[ωB97X-D3(BJ)] gaseous W(CF3)Cl5⁺, doublet, cation of: pentachloro(trifluoromethyl)tungsten: r(W-C) = 2.923 Å, minimum center–ligand bond length r(W–Cl) = 2.165 Å, largest W–Cl separation between centre and ligand = 2.232 Å, smallest angle subtended at tungsten by its carbon and chlorine neighbours = 76 deg, largest C–W–Cl bond angle = 177 deg, smallest Cl–W–Cl bond angle = 87 deg